Calculated properties

## MoNi9Al2 in P4/mmm, #123, Mn(Ni) defect (site 4 of 4), 11.1% Mn doping
AM05 results
electronic DOS in a window of about ±0.4 eV centered on the Fermi energy: 0.807 states/eV per atom
degree of spin polarisation around EF: -18.30 %
total spin moment per cell: 2.341 μ_B
largest on-site spin moment: 2.076 μ_B

## Ca2Y3S6 in C2/m, #12, N(S) defect (site 2 of 2), 1 in every 18 substituted
r²SCAN results
electronic DOS in a window of about ±0.4 eV centered on the Fermi energy: 0.193 states/eV per atom

## La3Sb in Pm-3m, #221, neutral N(i) defect, Sb-rich case, periodic cell with 32 atoms
r2SCAN+SOC results
remark: doubtful: it includes the strain energy of another functional's geometry
formation enthalpy: -2.50 eV

## monoclinic aluminum orthoniobate, Sn(Nb) defect, 16.7% Sn doping
r²SCAN results
total spin moment per cell: 1 μ_B
largest on-site spin moment: 0.685 μ_B

## Mg4Pt2PdAu in R-3m, #166, Ag(Pt) defect, 1 in every 8 substituted
r2SCAN+SOC results
remark: doubtful: it includes the strain energy of another functional's geometry
energy of substitution: 1.31 eV

## (0001) Ca2Ag6Zn surface in P-3m1, #164, 12.1 Å thick
GGA-PBEsol results
WF: 4.20 eV

## LaSi2TaO8 in I-4, N substituting for O (site 2 of 2), 1 in 32
vdW-DF2 results
total spin moment per cell: 1.004 μ_B
largest on-site spin moment: 0.451 μ_B

## Ga3BP4 in Pmm2, #25
r2SCAN+D3(BJ) results
CBM effective mass: 0.39 m₀

## IrIn2BiO8 in Cmmm, (010) surface, 3.5 Å film
r²SCAN results
remark: not the ground state
valence band maximum below the vacuum level: 5.78 eV

## Zr3TeSe2 in R32
GGA-PBEsol results
incompressibility: 120 GPa

## FrK2NbO4 in I-42m, #121, neutral Fr(i) defect, 32 atoms per supercell
r²SCAN results
largest atomic shift in the host crystal: 1.043 angstrom

## RbEuAsS3 in P21/c, #14
r²SCAN results
largest on-site spin moment: 6.526 μ_B

## (100) CoNi2Al4 surface in C2/m, #12, 8.7 Å thick
GGA-PBEsol results
WF: 4.29 eV

## In3Ga4AsSb6 in Cm, S substituting for Sb (site 1 of 6), 1 in 18
r²SCAN results
unit-cell edge length a: 7.626 angstrom
lattice constant b: 4.418 angstrom
c: 25.39 angstrom
average bond length at the dopant site (4 nearest neighbors): 2.619 angstrom
per-atom volume change ΔV/V0: -0.889 %

## La6In2Al in P-62m, #189
HSE06 results
calculated Eg: 0.00 eV

## SrPbSe2 in R-3m, #166, neutral Cu(i) defect, 28 atoms per supercell
r²SCAN results
calculated largest energy gap near the Fermi level: 1.878 eV
calculated energy separation between the highest filled and lowest empty states: 0.000 eV